Relaxed structures from a DFT study of N on O's site near the interface of amorphous SiO2 on amorphous InGaZnO4

They can include metastable forms and reference structures, such as a clean host or a free molecule. Learned potentials proposed many of the starting structures, and made any amorphous part.

A periodic cell (Ga40In40NO299Si70Zn40, charge +3), relaxed in HSE06:
490
Lattice="11 11 0 -11 11 0 0 0 26.3236" pbc="T T T"
O -6.268 10.316 0.032
Si -1.737 10.086 0.089
Si 9.425 10.184 0.11
O -3.432 9.968 0.197
O 7.77 10.113 0.234
O -1.287 11.551 0.412
O 6.739 12.919 0.389
Zn 0.354 5.836 0.548
O 1.491 7.512 0.486
O -4.323 12.887 0.479
O 4.656 14.769 0.549
O 1.648 18.463 0.52
O 9.984 11.639 0.592
Zn -2.191 13.147 0.588
Zn 8.781 13.21 0.619
O -6.395 14.711 0.633
Zn 0.441 16.805 0.551
O -8.988 10.363 0.704
Ga 6.292 11.175 0.703
O 2.203 13.515 0.704
O 2.063 2.452 0.771
O 2.147 10.474 0.798
Ga -4.777 11.155 0.789
In -5.639 5.804 0.89
In 5.355 5.791 0.9
O -1.574 6.088 0.91
O -1.475 17.128 0.925
O 6.555 7.54 1.062
O -0.892 20.087 1.101
O -1.057 9.059 1.171
O -4.572 7.638 1.3
In -10.094 11.853 1.601
In -2.437 18.716 1.651
Ga 1.019 19.703 1.842
In -2.426 7.606 1.875
Ga 0.881 8.736 1.889
Zn 2.983 14.883 1.982
Zn 2.836 3.802 2.09
O 0.929 4.738 2.125
O -1.997 14.286 2.131
O 1.036 15.723 2.14
O -1.99 3.214 2.225
In 1.921 12.03 2.17
Zn -5.805 8.844 2.54
O 6.044 10.813 2.458
O -4.971 10.661 2.55
O 4.297 5.456 2.652
O -7.888 8.651 2.715
Zn 4.612 9.423 2.656
O 4.31 16.445 2.666
O 2.695 8.502 2.77
Ga -0.337 14.606 2.801
Ga -0.357 3.605 2.905
O -0.098 7.5 3.05
O -10.162 10.228 3.052
O 0.716 10.228 3.135
O 0.16 18.526 3.065
O 0.392 12.985 3.201
O 5.949 13.841 3.166
O 0.424 1.976 3.257
O 3.51 10.944 3.324
O -5.14 13.753 3.272
O 3.081 13.524 3.436
Zn -3.201 13.6 3.426
O 8.203 8.598 3.451
Zn 7.801 13.49 3.524
Zn 3.655 7.051 3.63
O -2.865 8.479 3.668
O -7.684 11.602 3.728
Zn 0.731 5.915 3.785
Zn 7.445 10.322 3.796
Ga -5.57 15.468 3.784
Ga 5.52 15.512 3.794
O -4.031 16.49 3.783
Zn 0.82 16.871 3.845
Zn 3.667 18.056 3.789
Ga -8.52 9.959 3.917
Zn -3.421 10.275 3.866
O -3.994 5.58 3.968
In 5.022 12.204 4.018
O 2.882 3.55 4.057
Ga 2.25 9.852 4.126
O -2.469 11.92 4.148
O 5.148 8.236 4.192
O 8.566 11.845 4.215
In -5.734 12.01 4.168
O -5.79 8.148 4.409
O -0.644 15.536 4.428
O -0.631 4.51 4.529
Zn 6.851 7.369 4.498
In -0.372 11.613 4.559
In -0.355 0.665 4.746
In -1.041 19.162 4.661
O 2.331 6.259 4.805
In -1.042 8.159 4.787
O 2.402 17.182 4.899
Zn -4.118 7.338 4.991
Ga -8.323 12.997 4.975
O 6.195 10.871 5.247
Ga 2.522 13.175 5.175
In -2.576 16.006 5.277
In -2.622 4.862 5.402
O -4.625 10.785 5.385
O 1.692 11.508 5.37
O 4.698 15.529 5.438
O -8.5 9.123 5.548
O -3.595 14.139 5.514
O 7.236 14.098 5.582
O -6.14 15.668 5.558
O -2.543 18.028 5.594
Ga 3.012 4.805 5.703
O 2.589 8.992 5.676
O -0.981 9.963 5.689
O -9.459 11.811 5.707
O -0.663 20.86 5.659
O -2.357 6.886 5.847
O 4.205 12.806 5.899
Zn 5.154 9.271 5.966
O -6.692 12.992 6.024
O 0.216 7.119 6.138
Zn -5.9 9.281 6.064
O 0.145 18.045 6.071
O -0.817 12.837 6.24
O 1.829 14.58 6.171
O -1.026 1.883 6.338
In -2.935 12.203 6.329
Zn -0.154 14.675 6.267
Ga 3.102 15.989 6.272
Zn -0.162 3.624 6.355
In 7.852 12.15 6.358
Ga 1.876 18.593 6.41
O 1.844 3.599 6.531
Ga 1.999 7.426 6.481
Ga -5.175 14.392 6.568
Ga 5.579 14.489 6.732
O 6.083 7.875 7.057
O -4.721 7.975 7.065
In 2.031 10.417 7.235
O -1.572 15.833 7.186
O -1.592 4.744 7.276
O 3.17 6.161 7.266
In -8.977 10.508 7.262
O 3.002 17.45 7.364
Ga -1.045 6.627 7.452
O -6.839 10.225 7.468
Ga -0.911 17.592 7.536
O -4.459 4.882 7.646
Zn -1.051 9.863 7.628
O 4.249 10.056 7.57
O 8.046 10.431 7.567
O -4.795 12.808 7.586
O 6.057 12.81 7.588
Zn -1.039 20.789 7.553
Ga 4.48 11.885 7.665
O -4.548 15.723 7.745
Ga -6.439 11.979 7.794
Zn 5.139 6.337 7.882
O -3.013 10.684 7.862
O 3.94 14.909 7.891
Ga 7.453 8.685 7.952
Ga -3.504 8.88 8.083
O 1.574 19.622 8.111
O -1.795 8.165 8.237
O 1.753 8.516 8.16
O 2.723 12.22 8.151
O -1.808 19.05 8.204
Ga 2.104 3.054 8.285
Zn -0.498 12.636 8.281
O -2.371 13.213 8.325
Zn -0.75 1.584 8.359
Zn -5.322 6.601 8.408
O -10.72 10.939 8.402
O 0.338 10.882 8.412
O 8.392 13.179 8.45
O -8.182 12.361 8.501
Ga 2.432 13.978 8.511
Ga -3.092 3.994 8.576
Ga -3.067 14.952 8.623
O 0.263 6.135 8.728
O 0.608 14.233 8.729
O 0.415 17.11 8.776
O 0.371 3.147 8.913
Ga -3.868 12.168 9.21
In 2.305 17.995 9.337
N 3.372 4.045 9.37
In 2.188 6.865 9.364
Ga 6.75 12.448 9.36
O -6.657 7.636 9.503
Ga -0.321 4.701 9.683
O 4.308 7.288 9.694
O 6.828 8.954 9.696
In 4.735 9.436 9.709
O -5.81 11.58 9.651
O 5.016 11.592 9.657
Ga -0.182 15.633 9.661
O -4.113 8.923 9.812
Zn 4.807 15.115 9.845
O -2.162 4.934 9.871
O 6.561 14.264 9.91
O -2.014 15.876 9.854
O 2.486 4.917 10.046
In -6.155 9.546 9.973
Zn 1.002 9.567 10.002
O -4.083 14.01 9.973
Zn 0.888 20.652 9.966
O 3.163 13.958 10.28
O -4.795 6.025 10.446
O -7.21 14.217 10.464
O 3.419 16.548 10.566
O 2.898 10.042 10.738
O -8.114 10.164 10.8
O 10.304 10.46 10.819
O -3.185 11.466 10.783
O 7.588 11.727 10.82
In -7.784 12.177 10.806
In 8.33 9.789 10.867
O -0.567 10.2 10.937
O -4.652 16.722 10.916
In 3.267 12.047 11.042
Zn -5.471 14.918 11.007
O 1.434 7.899 11.088
In -2.519 9.457 11.075
O 1.402 19.028 11.056
Ga -3.12 5.853 11.194
Ga -6.278 6.673 11.347
O 0.498 15.916 11.345
O -1.306 2.555 11.434
O 0.226 5.013 11.419
Ga 4.989 6.83 11.42
O -1.046 13.349 11.385
Ga -2.866 16.639 11.361
Zn 2.328 15.22 11.523
Zn 1.858 3.904 11.612
O -2.099 7.304 11.687
In -3.048 13.329 11.7
Ga -0.376 1.024 11.795
O 1.349 1.85 11.787
In 7.665 13.64 11.754
O -1.929 18.135 11.757
Ga -0.257 11.764 11.886
O -6.229 8.464 12.049
O 4.873 8.596 12.027
O 1.413 12.498 12.025
In 0.212 17.883 12.346
In 0.167 6.915 12.43
O 5.704 13.534 12.393
O -5.031 13.568 12.453
O -3.321 4.616 12.567
Zn -0.615 14.845 12.623
O -2.848 15.275 12.633
Zn -0.865 3.982 12.703
O 4.319 5.724 12.719
In -8.299 8.952 12.723
In 2.743 8.875 12.761
O 7.694 9.542 12.816
O -7.344 12.366 12.93
O -3.369 9.422 12.999
O 3.682 12.067 13.121
O 4.606 16.691 13.086
O 2.357 4.179 13.446
O 10.032 11.156 13.376
O 2.256 17.87 13.351
O 2.12 6.897 13.481
Ga -5.22 9.137 13.547
Ga 5.842 9.283 13.524
O -1.041 11.046 13.469
O -5.086 11.099 13.478
Si -5.832 12.538 13.498
O 2.5 15.164 13.453
Zn -2.384 18.952 13.513
Si 5.164 12.544 13.593
O -0.481 19.47 13.618
Zn -2.483 7.776 13.66
O -0.622 8.383 13.72
O 1.382 10.076 13.748
O -9.559 10.281 13.712
O 6.041 11.176 13.687
O -0.582 16.513 13.73
O -0.89 5.627 13.75
Si 3.09 5.609 13.795
Zn 8.018 11.253 13.778
In 6.019 15.216 13.928
Si 3.149 16.614 13.897
In 1.909 2.112 13.976
Zn -3.093 11.092 13.962
In 1.986 13.079 14.003
O 8.249 13.156 14.041
O -0.145 2.754 14.09
O -0.092 13.688 14.135
Si -0.093 20.962 14.098
Si -0.142 9.853 14.179
O -2.73 13.011 14.206
O 6.713 7.811 14.331
O -4.393 7.653 14.428
In -4.165 14.675 14.359
O -6.895 9.229 14.504
O 4.146 9.244 14.483
O 5.141 13.55 14.82
O -5.664 13.348 14.853
Si -1.492 2.579 14.997
Si -1.388 13.499 15.051
Si -1.186 16.464 15.205
Si -1.257 5.497 15.313
O -4.639 16.335 15.298
O -2.325 17.627 15.346
O 3.522 5.6 15.361
O -1.914 15.008 15.491
O 3.41 16.64 15.49
Si -3.977 17.748 15.517
O -1.866 4.036 15.613
O -4.605 5.242 15.591
O -2.368 6.67 15.582
O -0.616 21.054 15.647
Si -4.025 6.697 15.698
O -0.588 10.007 15.749
O -8.808 13.064 15.927
O 2.088 13.011 15.981
Si -6.908 9.723 16.068
Si 4.096 9.711 16.057
O -1.193 1.559 16.202
O 0.063 5.727 16.177
O -5.545 10.59 16.227
O 0.006 16.671 16.227
O 5.426 10.603 16.269
O -1.129 12.543 16.306
O -3.045 10.83 16.433
O 2.783 10.533 16.473
O -8.204 10.577 16.468
O 7.938 10.818 16.456
Si 9.549 11.025 16.633
Si -1.427 10.994 16.701
Si 3.659 5.105 16.903
O 6.658 7.361 16.954
O -6.497 14.746 17.011
Si 3.567 16.117 17.024
O -4.403 7.4 17.087
O -6.787 8.513 17.112
O 4.25 8.471 17.061
Si 2.479 11.996 17.14
Si -8.488 12.054 17.109
O 4.392 14.757 17.086
Si -4.452 11.192 17.233
Si 6.545 11.209 17.24
O -4.64 12.787 17.43
O 6.32 12.799 17.406
O 2.165 4.929 17.529
Si 0.662 5.504 17.644
O 2.077 15.925 17.645
Si 0.575 16.504 17.709
Si 5.288 7.498 17.815
O 4.486 6.111 17.876
Si -5.793 7.52 17.902
Si -5.998 13.547 17.945
Si 4.965 13.534 17.942
O 3.793 12.423 18.002
O -7.18 12.451 17.997
O 4.386 17.145 17.972
O -1.068 10.735 18.237
O 9.983 10.77 18.153
O 1.281 11.881 18.223
O -9.714 12.005 18.154
O 0.661 6.975 18.315
O 0.577 17.999 18.324
O -0.313 4.538 18.51
O -0.424 15.544 18.546
O -4.511 10.501 18.688
O 6.509 10.539 18.712
Si -0.037 0.742 19.011
Si -0.053 11.689 19.085
O -0.905 2.081 19.29
O -5.304 8.084 19.346
O 5.785 8.075 19.255
O -0.899 13.05 19.311
O -5.627 14.12 19.42
O 5.354 14.091 19.419
O 2.657 8.072 19.649
O 2.612 19.133 19.624
Si -0.624 3.585 19.774
Si 1.208 7.363 19.764
Si -0.67 14.559 19.801
Si 1.176 18.395 19.754
Si -5.128 9.615 19.885
Si 5.901 9.591 19.86
O 4.381 9.948 20.306
O -6.642 9.999 20.333
O 3.134 4.002 20.432
O -10.638 11.051 20.4
O 3.104 14.98 20.427
O 0.218 8.392 20.517
O 0.303 11.027 20.503
O 0.189 19.411 20.528
O 1.366 6.017 20.632
O 1.373 17.034 20.587
O 0.669 3.498 20.727
O -1.853 4.155 20.701
O 0.638 14.521 20.726
Si -6.287 14.857 20.679
Si 4.687 14.854 20.654
O -1.914 15.086 20.72
O 5.218 16.377 20.84
O 5.264 5.369 20.899
Si 3.377 8.83 20.885
Si -7.649 8.861 20.874
Si 1.797 4.551 21.116
Si 1.776 15.568 21.096
O -4.246 9.798 21.213
O 6.747 9.754 21.225
Si 0.646 20.763 21.305
Si 0.651 9.714 21.357
O -8.796 9.616 21.724
O 2.226 9.593 21.725
O -6.94 7.695 21.762
O 4.109 7.691 21.79
O -6.038 14.02 22.04
O 4.959 14.039 22.022
Si -6 6.418 22.051
Si 5.043 6.415 22.105
Si -2.18 3.983 22.273
Si -2.179 14.993 22.309
O -4.522 6.945 22.395
O 6.516 6.955 22.459
O 7.54 14.044 22.504
O -3.488 14.121 22.622
O 1.965 4.654 22.713
Si -4.209 10.391 22.733
Si 6.759 10.387 22.729
O 1.926 15.7 22.689
O -0.168 20.907 22.669
O -0.134 9.766 22.75
O 6.062 11.843 22.819
O -4.877 11.856 22.842
O -2.106 8.023 22.861
O -2.072 19.102 22.945
O -0.857 3.425 23.012
O -2.625 10.608 23.041
Si -4.901 13.445 23.023
Si 6.109 13.439 22.964
O -0.853 14.418 23.022
O -2.396 16.459 23.041
O -2.491 5.403 23.093
O 8.329 10.664 23.053
Si -3.181 6.9 23.235
O 4.372 16.58 23.317
Si -3.108 17.916 23.258
O 4.383 5.592 23.375
Si -1.556 9.464 23.398
Si 9.459 9.578 23.388
O -4.879 9.395 23.79
O 6.119 9.405 23.822
Si 2.927 5.08 23.912
Si 2.93 16.059 23.874
O 5.807 13.884 24.501
Si -0.44 3.439 24.573
O -5.275 13.824 24.563
Si -0.433 14.441 24.585
O 2.309 6.375 24.686
O 2.348 17.345 24.692
O 0.741 2.371 24.846
O -3.495 6.959 24.845
O 0.743 13.366 24.834
O 2.987 14.707 24.777
O 2.957 3.753 24.872
O -3.423 17.938 24.861
O -8.126 9.083 25.026
O -1.362 9.417 24.993
O -1.198 20.69 24.961
O 2.829 9.102 25.067
O 3.006 11.938 25.094
O -0.151 4.939 25.155
O -8.026 11.951 25.155
O -0.117 15.93 25.178
O -1.86 3.137 25.335
O -1.871 14.177 25.335
Si 2.262 13.382 25.411
Si 2.251 2.406 25.463
In -2.327 5.265 25.539
In 6.061 8.435 25.556
In -4.869 8.506 25.584
In -2.329 16.238 25.634
Si 2.784 18.571 25.646
Si 2.697 7.59 25.682
Si -7.854 10.475 25.862
Si 3.163 10.498 25.866
O -6.652 7.258 26.074
Si -5.107 14.186 26.129
Si 5.951 14.234 26.066
O 4.245 7.258 26.158
O -4.132 4.586 26.301
O 4.785 10.303 26.321
O -4.183 15.544 26.306

A periodic cell (Ga40In40NO299Si70Zn40, charge +2, net moment 1 μB), relaxed in HSE06:
490
Lattice="11 11 0 -11 11 0 0 0 26.3236" pbc="T T T"
O -6.24 10.322 0.004
Si -1.694 10.089 0.089
Si 9.311 10.088 0.087
O 4.733 10.311 0.064
O -3.382 9.974 0.19
O 7.618 9.976 0.185
O -1.242 11.556 0.41
O 9.763 11.556 0.398
O -4.29 12.901 0.42
O 6.713 12.905 0.413
O 1.553 7.494 0.518
Zn 8.839 13.152 0.538
O 1.557 18.505 0.532
Zn 0.436 5.809 0.562
Zn -2.164 13.151 0.58
O -6.357 14.765 0.567
O 4.651 14.771 0.569
Zn 0.442 16.818 0.563
O 2.15 2.499 0.724
Ga -4.738 11.161 0.72
Ga 6.266 11.166 0.712
O 2.177 13.517 0.724
O -8.85 10.448 0.832
O 2.093 10.447 0.818
In -5.609 5.807 0.914
In 5.393 5.806 0.898
O -1.469 6.051 0.985
O -1.464 17.055 0.984
O -4.349 7.458 1.109
O 6.641 7.465 1.114
O -1.005 9.058 1.165
O -0.997 20.062 1.165
In -2.38 18.611 1.846
In -2.383 7.606 1.858
Ga 0.913 8.75 1.885
Ga 0.923 19.74 1.911
Zn 3.01 3.865 1.952
Zn 2.99 14.89 1.978
O -1.937 3.203 2.143
O 1.051 4.738 2.178
In -9.092 12.01 2.203
In 1.891 12.03 2.18
O -1.958 14.245 2.156
O 1.047 15.749 2.179
O -4.986 10.787 2.483
O 6.037 10.816 2.481
O 4.301 5.426 2.657
Zn -6.413 9.4 2.741
Zn 4.597 9.419 2.676
O 4.301 16.427 2.678
Ga -0.313 3.61 2.835
O 2.695 8.493 2.83
Ga -0.326 14.635 2.84
O -8.294 8.477 2.859
O -0.04 7.517 3.084
O -10.258 10.278 3.138
O 0.714 10.262 3.147
O -0.032 18.513 3.097
O -5.044 13.846 3.184
O 5.988 13.855 3.199
O 3.492 10.966 3.328
O 0.437 13.032 3.287
O 0.467 2.034 3.351
O -7.506 10.941 3.408
O -7.856 13.522 3.423
Zn -3.173 13.536 3.429
Zn 7.845 13.476 3.399
O 3.124 13.551 3.457
O -2.865 8.542 3.647
O 8.155 8.57 3.619
Zn 3.654 7.01 3.698
Zn 0.788 5.922 3.839
Zn -3.595 10.311 3.817
Zn 7.409 10.321 3.824
Ga -5.464 15.525 3.775
Ga 5.51 15.515 3.804
Zn 3.651 18.005 3.767
O -4.04 5.635 3.949
O -3.994 16.62 3.877
Zn 0.802 16.924 3.864
In -5.981 12.216 4.042
In 5.017 12.224 4.014
Ga 2.238 9.874 4.135
O 5.113 8.249 4.228
Ga -8.781 9.844 4.18
O -2.474 11.872 4.183
O 8.541 11.861 4.229
O -5.886 8.244 4.304
O -0.704 4.572 4.434
O -0.666 15.557 4.473
In -0.375 0.622 4.644
In -0.389 11.636 4.596
Zn 6.831 7.426 4.743
In -1.06 8.204 4.754
In -1.075 19.166 4.776
O 2.381 6.209 4.928
Zn -4.177 7.428 4.856
O 2.389 17.155 4.949
Ga -8.496 13.213 5.134
Ga 2.53 13.197 5.174
In -2.641 4.929 5.342
O -4.803 10.917 5.283
O 6.168 10.913 5.262
O 1.687 11.557 5.403
O -6.244 15.652 5.441
In -2.623 15.962 5.364
O -9.288 11.574 5.46
O -3.726 14.176 5.548
O 4.713 15.548 5.465
O 7.255 14.164 5.625
O -8.418 9.024 5.742
O 2.617 9.078 5.716
O -0.78 9.939 5.733
O -0.567 20.867 5.717
O -2.394 6.942 5.829
O -2.462 17.975 5.809
Zn 5.064 9.364 5.939
O 4.208 12.821 5.925
O -6.806 12.9 5.948
Zn -5.952 9.36 5.994
O 1.757 3.624 6.059
O 0.188 7.125 6.127
O 0.154 18.044 6.134
Zn -0.183 3.68 6.201
Ga 3.076 4.953 6.227
O -0.887 12.882 6.248
O -0.924 1.885 6.286
In 7.901 12.234 6.342
In -3.073 12.261 6.279
O 1.844 14.556 6.251
Zn -0.149 14.688 6.262
Ga 3.107 15.976 6.286
Ga 1.937 7.538 6.441
Ga 1.863 18.531 6.532
Ga -5.424 14.488 6.71
Ga 5.624 14.529 6.755
O 6.174 7.964 6.892
O -4.771 8.009 6.985
O -1.583 4.777 7.251
In -8.974 10.514 7.295
In 1.99 10.511 7.258
O -1.569 15.804 7.271
O 3.109 6.448 7.398
Ga -1.108 6.666 7.404
O 8.086 10.513 7.524
O 2.962 17.374 7.458
Ga -1.007 17.632 7.53
Zn -1.071 9.923 7.637
O 4.271 10.108 7.622
O -6.807 10.196 7.57
O 6.114 12.838 7.609
O -4.878 12.851 7.575
O -4.459 15.861 7.64
Zn -1.014 20.873 7.602
O 3.875 3.976 7.744
O -4.443 4.935 7.681
Zn 5.294 6.405 7.716
Ga 4.506 11.945 7.668
Ga -6.491 11.995 7.722
O -3.039 10.698 7.756
Ga 7.48 8.787 7.894
O 3.984 14.887 7.922
Ga -3.536 8.906 7.988
O -1.825 8.194 8.231
O 1.611 8.641 8.195
O 2.751 12.235 8.232
O 1.578 19.643 8.225
Zn -0.584 1.725 8.273
Zn -0.576 12.707 8.27
O -2.45 13.238 8.339
O -1.811 19.137 8.261
Zn -5.339 6.638 8.375
O -10.681 11.022 8.403
O 0.295 10.986 8.446
O 8.505 13.248 8.444
O -8.188 12.342 8.491
Ga 2.416 14.009 8.504
Ga 2.532 3.154 8.644
Ga -3.051 4.042 8.563
Ga -3.058 15.008 8.569
O 0.214 6.127 8.717
O 0.592 14.266 8.76
O 0.337 17.181 8.818
O 0.68 3.273 8.873
Ga -3.958 12.244 9.189
In 1.939 6.966 9.369
O 4.646 7.411 9.375
Ga 6.832 12.495 9.371
In 2.274 17.972 9.409
O -6.667 7.629 9.499
O 6.847 9.071 9.635
Ga -0.285 4.65 9.673
O -4.156 8.972 9.722
In 4.811 9.588 9.732
O -5.863 11.649 9.685
O 5.064 11.695 9.699
Ga -0.219 15.675 9.664
In -6.217 9.581 9.823
Zn 4.827 15.107 9.848
O -2.099 4.917 9.912
O -4.196 14.1 9.907
O 6.623 14.303 9.917
O -2.06 15.859 9.905
Zn 0.95 9.688 9.993
Zn 0.928 20.64 9.973
N 3.855 6.724 10.213
O 3.142 14 10.294
O -4.768 6.064 10.448
O -7.622 14.299 10.43
O 3.428 16.562 10.598
O 2.961 10.045 10.75
O -3.239 11.528 10.734
O -8.131 10.156 10.792
O 10.323 10.421 10.796
O 7.684 11.765 10.832
In -7.753 12.161 10.843
Zn -5.713 14.857 10.838
In 8.355 9.776 10.863
O -0.64 10.249 10.933
In -2.583 9.504 10.991
In 3.237 12.085 11.022
O -4.739 16.672 11.023
O 1.323 8.029 11.128
O 1.401 19.021 11.121
Ga -3.108 5.861 11.206
O 0.533 5.013 11.306
Ga -6.26 6.706 11.335
O -1.222 2.601 11.402
O -1.12 13.373 11.421
O 0.474 15.926 11.36
Ga -2.936 16.637 11.378
Zn 2.313 15.252 11.536
In -3.138 13.408 11.636
Zn 1.998 3.787 11.683
O -2.063 7.302 11.681
Ga -0.386 0.992 11.755
O 1.337 1.757 11.841
Ga 4.968 6.669 11.829
In 7.729 13.701 11.776
O -1.977 18.126 11.771
Ga -0.323 11.794 11.902
O -6.243 8.478 12.046
O 1.371 12.477 12.022
O 4.863 8.505 12.097
O -5.144 13.553 12.348
In 0.161 6.927 12.43
O 5.74 13.523 12.371
In 0.19 17.876 12.371
O -3.36 4.657 12.584
Zn -0.653 14.857 12.637
Zn -0.57 3.913 12.674
In -8.303 8.953 12.733
O -2.9 15.283 12.667
In 2.731 8.88 12.761
O 7.653 9.517 12.798
O -3.39 9.447 12.921
O -7.365 12.293 12.964
O 4.408 5.476 13.055
O 3.668 12.107 13.095
O 4.59 16.713 13.092
O 9.991 11.13 13.332
O 2.181 6.817 13.396
O 2.231 17.881 13.401
Ga -5.232 9.162 13.518
O -1.053 11.036 13.492
O -5.074 11.12 13.498
Si -5.845 12.547 13.474
O 2.486 15.178 13.466
Zn -2.41 18.941 13.525
O 2.267 4.096 13.557
Zn -2.496 7.836 13.618
Ga 5.819 9.273 13.565
Si 5.161 12.557 13.567
O -0.505 19.471 13.624
O -0.78 5.537 13.687
O -9.586 10.31 13.736
O 6.005 11.165 13.685
Zn 7.982 11.247 13.705
O -0.627 16.521 13.747
O -0.62 8.364 13.762
O 1.376 10.059 13.768
Si 3.028 5.503 13.929
Zn -3.09 11.122 13.908
In 5.988 15.237 13.908
Si 3.141 16.628 13.913
In 1.869 1.911 14.023
In 1.962 13.094 13.993
O 8.243 13.136 13.992
O -0.14 2.661 14.115
O -0.122 13.69 14.14
Si -0.127 20.966 14.094
Si -0.149 9.846 14.203
O -2.767 13.035 14.216
O 6.693 7.776 14.347
In -4.216 14.728 14.329
O -4.376 7.721 14.446
O -6.902 9.245 14.495
O 4.12 9.23 14.507
O -5.689 13.395 14.806
O 5.14 13.56 14.797
Si -1.518 2.549 14.977
Si -1.423 13.509 15.058
Si -1.227 5.463 15.245
Si -1.197 16.468 15.238
O -4.638 16.324 15.402
O -2.332 17.639 15.396
O -1.875 4.024 15.547
O 3.358 5.611 15.503
O -2.34 6.643 15.458
O -1.922 15.018 15.52
O 3.427 16.641 15.502
O -4.611 5.271 15.562
Si -3.984 17.745 15.57
O -0.65 21.071 15.636
Si -3.994 6.708 15.668
O -0.591 10.007 15.769
O -8.856 12.964 15.977
O 2.097 13.003 15.966
Si -6.891 9.691 16.072
Si 4.068 9.69 16.083
O -1.27 1.553 16.212
O 0.063 5.688 16.159
O -5.555 10.595 16.233
O 0.022 16.667 16.231
O 5.403 10.573 16.289
O -1.15 12.544 16.306
O -8.206 10.494 16.517
O 2.76 10.52 16.491
O -3.055 10.823 16.453
O 7.907 10.777 16.489
Si 9.51 11.013 16.647
Si -1.441 10.998 16.712
Si 3.585 5.087 17.017
O 6.629 7.383 16.989
O -6.582 14.718 17.049
Si 3.597 16.119 17.034
O -4.314 7.369 17.096
O 4.21 8.441 17.078
O -6.712 8.457 17.074
Si 2.47 11.996 17.137
O 4.396 14.742 17.082
Si -4.461 11.194 17.241
Si -8.497 11.968 17.162
Si 6.518 11.185 17.263
O -4.663 12.791 17.413
O 6.305 12.779 17.41
O 2.102 4.915 17.666
Si 0.595 5.496 17.664
O 2.106 15.953 17.66
Si 0.594 16.506 17.716
O 4.465 6.09 17.941
Si -5.717 7.492 17.898
Si 5.255 7.486 17.852
O -7.179 12.394 18.016
O 3.781 12.418 18.004
Si -6.027 13.521 17.957
Si 4.958 13.525 17.954
O 4.454 17.121 17.977
O -1.075 10.738 18.246
O 9.972 10.736 18.154
O -9.694 11.896 18.236
O 1.265 11.899 18.208
O 0.571 6.982 18.305
O 0.568 18 18.334
O -0.407 4.528 18.489
O -0.393 15.531 18.546
O -4.52 10.516 18.703
O 6.474 10.532 18.739
Si -0.055 0.684 19.047
Si -0.054 11.692 19.085
O -0.896 2.045 19.264
O -5.259 8.082 19.339
O 5.754 8.07 19.284
O -0.896 13.051 19.317
O -5.648 14.092 19.423
O 5.346 14.084 19.428
O 2.601 8.084 19.619
O 2.604 19.127 19.624
Si 1.153 7.37 19.745
Si -0.651 3.553 19.754
Si -0.654 14.558 19.807
Si 1.173 18.383 19.766
Si -5.123 9.61 19.897
Si 5.87 9.586 19.892
O 4.342 9.935 20.313
O -6.646 9.977 20.324
O 3.124 4.004 20.453
O 0.175 8.397 20.516
O -10.728 11.009 20.463
O 0.325 11.028 20.492
O 3.109 14.955 20.466
O 1.333 6.016 20.59
O 1.387 17.015 20.579
O 0.185 19.379 20.56
O 0.659 3.502 20.684
O -1.891 4.076 20.673
O 0.645 14.515 20.745
Si -6.298 14.837 20.684
Si 4.695 14.837 20.681
O -1.906 15.083 20.707
O 5.274 5.341 20.881
Si -7.657 8.849 20.878
Si 3.34 8.806 20.87
O 5.22 16.361 20.865
Si 1.772 4.562 21.105
Si 1.784 15.561 21.125
O -4.259 9.791 21.235
O 6.714 9.751 21.249
Si 0.632 9.712 21.357
Si 0.623 20.726 21.359
O 4.068 7.644 21.744
O -8.802 9.612 21.724
O 2.201 9.557 21.732
O -6.941 7.682 21.757
O -6.039 13.983 22.027
O 4.979 14.009 22.035
Si -5.993 6.412 22.071
Si 5.021 6.389 22.083
Si -2.176 3.958 22.26
Si -2.188 14.952 22.293
O -4.519 6.949 22.402
O 6.481 6.945 22.441
O 7.551 14.021 22.538
O -3.471 14.026 22.558
O 1.918 4.703 22.7
O -0.154 9.802 22.741
O 1.927 15.729 22.715
O -0.161 20.824 22.745
O -2.1 8.037 22.83
Si -4.227 10.361 22.768
Si 6.755 10.356 22.767
O -2.092 19.03 22.833
O -4.919 11.816 22.881
O 6.083 11.824 22.865
O -0.836 3.431 22.988
O -2.456 5.41 22.976
Si -4.898 13.412 23.006
Si 6.122 13.42 22.999
O -0.852 14.41 23.014
O -2.457 16.401 23.019
O -2.647 10.606 23.074
O 8.336 10.592 23.072
Si -3.142 6.874 23.195
Si -3.134 17.873 23.219
O 4.367 5.554 23.336
O 4.372 16.585 23.341
Si -1.563 9.466 23.402
Si 9.433 9.466 23.402
O -4.874 9.349 23.823
O 6.095 9.372 23.842
Si 2.916 5.057 23.9
Si 2.931 16.069 23.912
O -5.241 13.863 24.527
O 5.788 13.876 24.522
Si -0.439 3.462 24.558
Si -0.434 14.452 24.579
O 2.361 6.348 24.726
O 0.72 2.374 24.827
O 2.957 3.702 24.802
O -3.418 6.909 24.803
O 0.738 13.374 24.836
O 2.982 14.7 24.793
O 2.368 17.342 24.758
O -3.403 17.922 24.827
O -1.332 9.409 24.991
O -1.334 20.405 24.989
O -8.179 9.094 25.08
O 2.819 9.093 25.082
O -8.039 11.926 25.113
O 2.974 11.925 25.126
O -0.118 4.95 25.158
O -0.113 15.945 25.165
O -1.877 3.2 25.298
O -1.866 14.189 25.332
Si 2.228 2.372 25.427
Si 2.249 13.379 25.428
In -2.306 5.28 25.629
In -4.805 8.45 25.616
In 6.196 8.447 25.618
In -2.302 16.268 25.639
Si 2.748 7.581 25.703
Si 2.754 18.589 25.719
Si -7.845 10.487 25.884
Si 3.138 10.482 25.896
Si -5.059 14.212 26.09
Si 5.949 14.223 26.089
O -6.693 7.3 26.196
O 4.302 7.29 26.179
O -4.126 4.56 26.318
O -4.136 15.555 26.299
